Computed values

Crystal; Space group; Theory; Result
gadolinium beryllium oxide Gd2Be2O5; C2/c; DFT-PBE; "ρ_calc 7.08 g/cc; signed distance to the hull of all other phases (positive above) 78 meV per atom; cohesive energy 6.44 eV/atom"
CuGa2N4P; I-4; DFT-r2SCAN; "ρ_calc 5.79 g/cc; cohesive energy 4.45 eV/atom"
lithium iron nitride Li11Fe4N8; C2; DFT-r2SCAN; "ρ_calc 3.17 g/cc; signed distance to the hull of all other phases (positive above) 25 meV per atom; cohesive energy 3.75 eV/atom; electronic density of states at the Fermi level N(EF) 0.26 per eV per atom"
hafnium tantalum nitride Hf3Ta2N3; I4/mmm; DFT-r2SCAN; "ρ_calc 14.53 g/cc; cohesive energy 7.59 eV/atom; electronic density of states at the Fermi level N(EF) 0.33 per eV per atom"